[HSE06 on r2SCAN geometries] amorphous indium gallium zinc oxide with an atomic ratio of In:Ga:Zn = 1:2:1, O atom (bonded to 1 In, 1 Ga and 1 Zn; 2.87 Å from the defect) at an O vacancy holding one H (charge -1; as H on metal; the missing O was bonded to 1 In and 2 Ga; nearest metals In at 1.6 Å, Ga at 1.7 Å, Ga at 2.0 Å, Zn at 3.4 Å and In at 3.8 Å) (remark: such values missed their lab check; a learned potential made the glass; metals trap two of the electrons, and in HSE06 such forms are almost never as stable as charge +1): ¹⁷O quadrupole coupling C_Q (eQV_zz/h) = 6.28 MHz
[LAK on r2SCAN geometries] amorphous oxide of Ga and Zn in the atomic ratio 5:1, O atom (bonded to 3 Ga; 2.79 Å from the defect) at an O vacancy holding one H (charge +1; as H on metal; the missing O was bonded to 3 Ga; nearest metals Ga at 1.7 Å, Ga at 1.8 Å, Ga at 2.2 Å, Ga at 3.5 Å and Ga at 3.5 Å) (remark: such values missed their lab check; a learned potential made the glass): ¹⁷O quadrupole coupling C_Q (eQV_zz/h) = 4.49 MHz
[r2SCAN with semicore states] amorphous In-Ga-Zn oxide (In:Ga:Zn = 3:1:2), O atom (bonded to 3 In and 1 Zn at 2.06 to 2.17 Å), defect-free, quenched sample 6 (remark: such values missed their lab check; a learned potential made the glass): ¹⁷O quadrupole coupling C_Q (eQV_zz/h) = 1.23 MHz
[r2SCAN meta-GGA] amorphous InGaZnO₄ (a-InGaZnO₄), O atom (bonded to 1 In and 2 Ga; 3.74 Å from the defect) at interstitial H (charge +1; as a hydroxyl; nearest metals Ga at 2.3 Å, Zn at 2.6 Å, In at 2.8 Å, In at 2.9 Å and In at 3.0 Å) (remark: such values missed their lab check; a learned potential made the glass; includes a lasting rearrangement of the glass): ¹⁷O quadrupole coupling C_Q (eQV_zz/h) = 5.54 MHz, asymmetry parameter of the nuclear quadrupole interaction = 0.68
[r2SCAN meta-GGA] amorphous indium gallium zinc oxide with an atomic ratio of In:Ga:Zn = 4:2:3, O atom (bonded to 2 In and 2 Zn at 1.98 to 2.25 Å), quenched structure 6, no defects (remark: such values missed their lab check; a learned potential made the glass): ¹⁷O quadrupole coupling C_Q (eQV_zz/h) = 2.47 MHz, asymmetry parameter of the nuclear quadrupole interaction = 0.30
[r2SCAN meta-GGA] amorphous indium gallium zinc oxide with an atomic ratio of In:Ga:Zn = 5:1:6, O atom (bonded to 1 In and 3 Zn; 3.93 Å from the defect) at interstitial H (charge -1; as H on metal; nearest metals Zn at 1.7 Å, Zn at 1.8 Å, Zn at 2.7 Å, Zn at 3.1 Å and Zn at 3.2 Å) (remark: such values missed their lab check; a learned potential made the glass; usually not the lowest form at this charge): ¹⁷O quadrupole coupling C_Q (eQV_zz/h) = -2.04 MHz, asymmetry parameter of the nuclear quadrupole interaction = 0.52
[HSE06 on r2SCAN geometries] amorphous In₂O₃ (a-In₂O₃), O atom (bonded to 3 In; 3.03 Å from the defect) at interstitial H (charge +1; as a hydroxyl; nearest metals In at 2.7 Å, In at 2.7 Å, In at 2.7 Å, In at 2.8 Å and In at 2.9 Å) (remark: such values missed their lab check; a learned potential made the glass): ¹⁷O quadrupole coupling C_Q (eQV_zz/h) = 4.77 MHz
[LAK on r2SCAN geometries] amorphous indium gallium zinc oxide with an atomic ratio of In:Ga:Zn = 10:1:1, O atom (bonded to 4 In; 3.26 Å from the defect) at an O vacancy (charge +2; the missing O was bonded to 2 In, 1 Ga and 1 Zn; nearest metals Zn at 1.9 Å, In at 2.3 Å, In at 2.5 Å, Ga at 2.5 Å and Ga at 3.6 Å) (remark: such values missed their lab check; a learned potential made the glass): ¹⁷O quadrupole coupling C_Q (eQV_zz/h) = -3.05 MHz
[HSE06 on r2SCAN geometries] amorphous In-Zn oxide (In:Zn = 1:5), O atom (bonded to 1 In and 3 Zn at 1.92 to 2.13 Å) (the lower in coupling of 2 such), defect-free, quenched sample 2 (remark: such values missed their lab check; a learned potential made the glass; the sign means little, as η is near 1): ¹⁷O quadrupole coupling C_Q (eQV_zz/h) = -1.41 MHz
[LAK on r2SCAN geometries] amorphous Ga2O3, O atom (bonded to 3 Ga; 2.75 Å from the defect) at an O vacancy (charge +2; the missing O was bonded to 3 Ga; nearest metals Ga at 2.2 Å, Ga at 2.3 Å, Ga at 2.7 Å, Ga at 3.3 Å and Ga at 3.8 Å) (remark: such values missed their lab check; a learned potential made the glass): ¹⁷O quadrupole coupling C_Q (eQV_zz/h) = 6.58 MHz
[r2SCAN meta-GGA] amorphous indium gallium zinc oxide with an atomic ratio of In:Ga:Zn = 2:3:1, O atom (bonded to 2 In, 1 Ga and 1 Zn; 3.00 Å from the defect) at an O vacancy holding two H (charge 0; as two H on metals; the missing O was bonded to 1 In and 2 Ga; nearest metals Ga at 1.8 Å, In at 2.1 Å, Ga at 2.5 Å, Zn at 3.3 Å and Ga at 3.4 Å) (remark: such values missed their lab check; a learned potential made the glass): ¹⁷O quadrupole coupling C_Q (eQV_zz/h) = -3.01 MHz, asymmetry parameter of the nuclear quadrupole interaction = 0.26
[LAK on r2SCAN geometries] amorphous oxide of In and Ga in the atomic ratio 3:1, O atom (bonded to 4 In; 3.58 Å from the defect) at interstitial H (charge +1; as a hydroxyl; nearest metals In at 2.4 Å, Ga at 2.6 Å, In at 2.7 Å, In at 2.9 Å and Ga at 3.2 Å) (remark: such values missed their lab check; a learned potential made the glass): ¹⁷O quadrupole coupling C_Q (eQV_zz/h) = 3.81 MHz
[LAK on r2SCAN geometries] amorphous In-Ga oxide (In:Ga = 2:1), O atom (neighbours Ga at 1.91 Å (which has 4 O), Ga at 1.98 Å (5 O), In at 2.27 Å (6 O), In at 2.40 Å (3 O); 2.51 Å from the defect) at an O vacancy holding one H (charge -1; as H on metal; the missing O was bonded to 2 In and 1 Ga; nearest metals In at 1.4 Å, In at 1.9 Å, Ga at 2.2 Å, In at 3.4 Å and In at 3.4 Å) (remark: such values missed their lab check; a learned potential made the glass; metals trap two of the electrons, and in HSE06 such forms are almost never as stable as charge +1): ¹⁷O quadrupole coupling C_Q (eQV_zz/h) = -4.26 MHz, asymmetry parameter of the nuclear quadrupole interaction = 0.58
[HSE06 on r2SCAN geometries] amorphous In-Ga-Zn oxide (In:Ga:Zn = 5:1:3), O atom (bonded to 3 In; 2.86 Å from the defect) at an O vacancy holding two H (charge +2; as one H on metal and a hydroxyl; the missing O was bonded to 3 In and 1 Zn; nearest metals In at 2.1 Å, In at 2.1 Å, In at 2.6 Å, Zn at 2.7 Å and In at 3.6 Å) (remark: such values missed their lab check; a learned potential made the glass; includes a lasting rearrangement of the glass): ¹⁷O quadrupole coupling C_Q (eQV_zz/h) = 6.17 MHz
[r2SCAN meta-GGA] amorphous indium gallium zinc oxide with an atomic ratio of In:Ga:Zn = 1:3:2, O atom (neighbours Ga at 1.80 Å (which has 4 O), Ga at 1.82 Å (3 O), In at 2.16 Å (6 O); 2.61 Å from the defect) at an O vacancy holding one H (charge +1; as H on metal; the missing O was bonded to 1 In and 2 Ga; nearest metals Ga at 1.9 Å, Ga at 1.9 Å, In at 2.7 Å, Zn at 3.4 Å and In at 3.5 Å) (remark: such values missed their lab check; a learned potential made the glass): ¹⁷O quadrupole coupling C_Q (eQV_zz/h) = 4.79 MHz, asymmetry parameter of the nuclear quadrupole interaction = 0.54
[r2SCAN meta-GGA] amorphous oxide of In and Ga in the atomic ratio 1:2, O atom (bonded to 1 In and 2 Ga; 3.06 Å from the defect) at an O vacancy holding two H (charge +2; as one H on metal and a hydroxyl; the missing O was bonded to 4 Ga; nearest metals Ga at 1.8 Å, Ga at 2.0 Å, Ga at 2.2 Å, Ga at 2.2 Å and Ga at 3.3 Å) (remark: such values missed their lab check; a learned potential made the glass): ¹⁷O quadrupole coupling C_Q (eQV_zz/h) = 5.50 MHz, asymmetry parameter of the nuclear quadrupole interaction = 0.21